{"compound": "polar orthorhombic (Pca21) HfO2 with Er on 6.25% of the cation sites and compensating vacancies on 1.56% of the O sites", "system": "clamped to the polar phase's (111) plane at +2% biaxial strain, in its own lowest orientation, one quasi-random Hf30Er2O63 cell", "method": "DFT (LDA)", "remark": "not checked against measurements", "shortest lattice parameter of the pseudocubic cell [Å]": 5.033, "intermediate axis length of the pseudocubic unit cell [Å]": 5.059, "pseudocubic long-axis length [Å]": 5.231}